DFT results

crystal, system, theory, remark, vapor mole fraction yi at P_sat = 1 Torr
gaseous Mo4F20 in the saturated vapor over solid Mo4F20, "molecular solid, space group: C2/m, formula units per primitive cell: 1", PBE0-D4//rev-vdW-DF2, the same calculation in rev-vdW-DF2 missed its lab check on differences between like compounds; melting and decomposition are ignored; the crystal's vibrations may need more k-points; a very soft mode may overstate the entropy and pressure, 1
gaseous Ta2I10 in the saturated vapor over solid Ta2I10, "molecular crystal, space group P-1, 1 formula unit per primitive cell, hypothetical packing copied from the Nb analogue", PBE0-D4//rev-vdW-DF2, the same calculation in rev-vdW-DF2 missed its lab check on differences between like compounds; melting and decomposition are ignored; the crystal's vibrations may need more k-points, 2.7e-06